With ωB97M-V/SMD//B3LYP-D4, we obtain for the first intermediate in the aqueous cleavage of the Si-N bond of Si(NH2)(OH)2-N(SiH3)2 (a cluster model of silicon nitride) by HF with H3O⁺ (3 further explicit waters, etchant at 1 mol/L, its parts already together, associative path; at this point: adduct) a Si-N Wiberg bond order (bond to the leaving group) of 0.73, an intrinsic atomic orbital charge on the central Si of 1.84 e, an intrinsic atomic orbital charge on the leaving N of -1.34 e and a Si-F Wiberg bond order (new bond) of 0.47.
With harmonic transition-state theory on RPBE//rev-vdW-DF2, we obtain for the dissociation of Al(CH3CH(CH2)CH3)Cl* into Al(CH3CH(CH2)CH3)* and Cl* on Al/Rh-terminated RhAl(110) a log10 of the forward rate constant in s⁻¹ (200 °C) of 11.1, a log10 of the forward rate constant in s⁻¹ (300 °C) of 11.4, a log10 of the forward rate constant in s⁻¹ (400 °C) of 11.5 and a log10 of the backward rate constant in s⁻¹ (300 °C, per site at unit coverages) of 11.4.
With rev-vdW-DF2, we obtain for the band of the O-H stretch of hydrogen-bonded OH2 bonded to Al (the 3rd highest in wavenumber of 6 such; one mode per cell) on AlN(0001) with 0.75 ML OH and 0.25 ML H2O on the top-layer Al atoms (1.0 nm² cell) (remark: the slab has an unscreened polarization field) a harmonic wavenumber of 2825 cm-1.
With HSE06, we obtain for substitutional defect Se_Mo in an unsupported 2H-MoSe2 sheet one monolayer thick (remark: such sites, shapes and spins missed their lab check) a net spin moment (charge +1) of 1 μB and a net spin moment (charge -1) of 1 μB.
Calculations on Si dangling bond back-bonded to two Si and one O near the interface of the HfO2/SiO2/Si(001) stack (0.5 Å into the Si from interface 4, the lower (001) face of Si against SiO2, total charge 0, reaction: Si-H + H′2 → Si-H′ + HH′) with HSE06 (remark: one path at one site in one model; the reactants have a lower arrangement; this method missed its lab check) yield a forward barrier of 1.66 eV and a reaction energy (final less initial state) of -0.62 eV.
With HSE06, we obtain for an interstitial gold atom (Au_{i}) in rutile tin dioxide (space group P42/mnm) (remark: a lower state may be missing; a further charge may be stable; a charge may not be stable; the carriers may be the host's own; this method missed its lab check) a highest stable charge of 4 e.
With CCSD(T)//ωB97X-D3(BJ), we obtain for the gas-phase dissociative electron attachment e⁻ + SH(OiPr) → S(OiPr)⁻ + H (remark: not checked against measurements) a thermochemical threshold energy at 0 K of 1.56 eV.
Calculations on an O atom (bonded to C, and to Si and Ti of the surface) of intact adsorbed HCOOH on bare TiSi2 (001) substrate (C54 phase) (coverage 0.64 per nm²) with PBEsol ΔSCF on r2SCAN+rVV10 geometries (remark: not checked against measurements; the thin slab distorts; the surface is metastable, as it has a lower form) yield a core-level O 1s binding-energy shift (relative to O bonded to C in gaseous HCOOH, after adding the adsorbate-free surface's work function) of -2.86 eV.
Calculations on a Mo atom (bonded to 2 O and 2 Cl, and to N of the surface) of intact adsorbed MoO2Cl2 on bare TiN(100) (coverage 0.86 per nm²) with RPBE ΔSCF on r2SCAN+rVV10 geometries (remark: not checked against measurements; less sure for a transition metal in a compound) yield a core-level Mo 3d5/2 binding-energy shift (relative to Mo bonded to 2 O and 2 Cl in gaseous MoO2Cl2, after adding the adsorbate-free surface's work function) of -7.42 eV.
Calculations on the reaction MoO2(acac)2 → C10H13MoO6* + H* (by C-H scission; MoO2(acac)2 = bis(acetylacetonato)dioxomolybdenum) on bare Mo(110) (1.54 nm² cell) with rev-vdW-DF2//r2SCAN+rVV10 (remark: not checked against measurements; other bonds change too) yield a reaction energy (from the separated reactants to the adsorbed products, with the surface annealed) of -6.67 eV.
With transition-state theory on ωB97M-V//r2SCAN+rVV10, we obtain for (cyclopentadienyl)tris(dimethylamido)hafnium adsorbed on a full inhibitor layer of trimethoxy(phenyl)silane (bound by SiPh(OMe)3 + H* → SiC8H11O2* + CH4O; 2.1 per nm²), less one molecule per cell, on a-SiO2 (4.1 OH/nm²) (1.45 nm² cell) (remark: not checked against measurements; one patch of a glass that a learned potential made; the reference layer relaxed to a lower form; the slab has a lower form; with estimated vibrations) a Arrhenius activation energy of molecular desorption (250 °C) of 1.09 eV, a log10 of the rate constant of molecular desorption in s⁻¹ (150 °C) of 6.1, a log10 of the rate constant of molecular desorption in s⁻¹ (250 °C) of 8.6 and a log10 of the rate constant of molecular desorption in s⁻¹ (350 °C) of 10.3.
Calculations on a Zn atom (bonded to 3 O; to 4 O without the defect; 2.01 Å from the defect) at an O vacancy (charge 0; the missing O was bonded to 1 Ga and 2 Zn; nearest metals Ga at 1.5 Å, Zn at 1.6 Å, Zn at 2.0 Å, Ga at 3.1 Å and Zn at 3.6 Å) in amorphous Ga-Zn mixed oxide with a molar Ga-to-Zn ratio of 1:2 with HSE06 on r2SCAN geometries (remark: such values missed their lab check; a learned potential made the glass) yield a quadrupole coupling C_Q of ⁶⁷Zn of 28.8 MHz.
With RPBE + defect scattering theory, we obtain for an interstitial oxygen atom (O_{i}) in ZrSi2 (zirconium disilicide) (space group Cmcm) (remark: not checked against measurements) a residual resistivity in the dilute limit (averaged over directions) of 28.6 μΩ cm per at.%.
With r2SCAN+rVV10//rev-vdW-DF2, we obtain for scission of surface-bound CHC into surface-bound CH and a carbon adatom on Pt(111) (remark: the same calculation in rev-vdW-DF2 missed its lab check) an activation barrier from the adsorbed reactant of 0.57 eV.
With r2SCAN, we obtain for the 12 non-hydroxyl O atoms (those within 4 Å of the defect) at interstitial H (charge +1; as a hydroxyl; nearest metals In at 2.5 Å, Zn at 2.6 Å, In at 2.8 Å, In at 2.8 Å and Zn at 2.8 Å) in a-InGaZnO (In:Ga:Zn = 3:1:1) (remark: not checked against measurements; a learned potential made the glass; includes a lasting rearrangement of the glass; without the cell's charged background, about 0.2 eV higher per unit of positive charge) a mean initial-state O 1s binding-energy shift (relative to the same atoms without the defect) of 0.04 eV.
With PBEsol ΔSCF on r2SCAN+rVV10 geometries, we obtain for a surface Ru atom (bonded to 3 H and 9 Ru, and to O of the adsorbate; 0.1 Å above the adsorbate-free surface's top heavy atom; one of 2 alike) beside intact adsorbed RuO4 on H-covered Ru(0001) (θ = 1 ML, fcc sites) (coverage 0.99 per nm²) (remark: its lab check passed, but had no case like this; at best metastable, as a reacted form is lower) a core-level Ru 3d5/2 binding energy (from the Fermi level, calibrated to one measured line) of 279.97 eV and a core-level Ru 3d5/2 binding-energy shift (relative to the substrate's own line) of -0.03 eV.
With r2SCAN on r2SCAN+rVV10 geometries, we obtain for the reaction Si-O + H2 → Si-H + H-O of one molecule with one Si-O bond in organosilicate glass (SiCOH) with one methyl group to three Si (modelled as Si30C10O55H30) (at one 1.62 Å bond picked for a low transition state, with the attacked Si bonded to 4 O, and the leaving O to 2 Si at an angle of 122° to the bond) (remark: not checked against measurements; the glass is a bond-switching model) an energy of the molecule beside the bond before it reacts (relative to the free gas and the empty glass) of -0.03 eV.
Calculations on one impact of a neutral 8 eV He atom on bare W(100) (incident along the normal, on a line that passes 1.08 Å from W at the top and 1.44 Å from W 1.5 Å below the top, slab at 0 K, depths below the host's highest atom, negative above it) with r2SCAN molecular dynamics (remark: one trajectory, not a mean) yield a depth of the projectile (at 23.5 fs) of -0.29 Å, a depth of the projectile (at 34.1 fs) of -0.76 Å, a depth of the projectile (at 38.4 fs) of -1.41 Å, a depth of the projectile (at 42 fs) of -2.05 Å and a depth of the projectile (at 49 fs) of -3.33 Å.
With r2SCAN on r2SCAN+rVV10 geometries, we obtain for one N2 molecule in amorphous SiOCN (hydrogen content 11 at.%, cell composition Si40O40N18C10H14) (remark: not checked against measurements; the glass is a bond-switching model; for the intact gas, which may also react with the glass) a solution energy at the lowest site (from the free gas, negative if bound, median over 5 cells) of -0.09 eV.
Calculations on the gas-phase reaction ZnH(OMe) → Zn + MeOH with CCSD(T)//PBE0-D3(BJ) (remark: not checked against measurements) yield an activation enthalpy at 298 K (one step) of 252.3 kJ/mol.
Calculations on Lu-doped polar orthorhombic ZrO2 (Pca2₁) with Lu on 6.25% of cation sites and charge-compensating vacancies on 1.56% of O sites (stress-free, one quasi-random Zr30Lu2O63 cell) with r2SCAN+rVV10 (remark: not checked against measurements) yield a lattice constant a of 5.274 Å, a lattice constant b of 5.071 Å and a lattice constant c of 5.106 Å.
With r2SCAN, we obtain for Rh-site Sb at the energy barrier top for 1/6[11-2] shear on (111) in Rh (rhodium) (space group Fm-3m) a Bader charge of Sb (on the site nearest the fault plane) of 0.70 e, a distance from Sb to its nearest atom (on the site nearest the fault plane) of 2.671 Å, a Bader charge of Sb (far from the fault) of 0.72 e, a distance from Sb to its nearest atom (far from the fault) of 2.72 Å and a relaxation volume (far from the fault) of 5.5 Å³.
With RPBE at r2SCAN's lattice, we obtain for a nitrogen–hydrogen defect pair (N_{O}–H_{i}) in alpha-alumina (charge 0, C1 symmetry, local vibrational mode: the 2nd highest of 3, a bend or wag of H across its bond to N) a harmonic wavenumber of 1243 cm-1.
Calculations on gaseous Al(vinyl)Cl (name: chloro(vinyl)aluminium) with binary-encounter-Bethe (BEB) theory on Hartree-Fock orbitals with an ωB97M-V threshold (remark: not checked against measurements) yield an electron-impact ionization rate coefficient (Maxwellian electrons, kT = 2 eV) of 5.9e-16 m³/s, an electron-impact ionization rate coefficient (Maxwellian electrons, kT = 3 eV) of 3.6e-15 m³/s, an electron-impact ionization rate coefficient (Maxwellian electrons, kT = 5 eV) of 2e-14 m³/s and an electron-impact ionization rate coefficient (Maxwellian electrons, kT = 10 eV) of 9e-14 m³/s.